Formula  System  Theory  Remark  S–T gap (E_singlet − E_triplet) [kJ mol⁻¹]
gaseous Mo(CH2CHCHCH2)2  -  PBE0-D3(BJ)//ωB97X-D3(BJ)  -  21.9
gaseous RhCl5  -  r2SCAN-D4//ωB97X-D3(BJ)  the singlet is spin-contaminated, so the true gap may be twice this  4.2
gaseous Ni(NH2)2  -  r2SCAN-D4//ωB97X-D3(BJ)  the singlet is spin-contaminated, so the true gap may be twice this  14.9
gaseous Ni(acac)(CH3)  acac: acetylacetonate  PBE0-D3(BJ)//ωB97X-D3(BJ)  the singlet is spin-contaminated, so the true gap may be twice this  31.7
gaseous Co(cyclo[C(CH2CH2)CHCHCHCH])(EtCp)  -  PW6B95-D3(BJ)//ωB97X-D3(BJ)  a species has a lower, rearranged form  11.5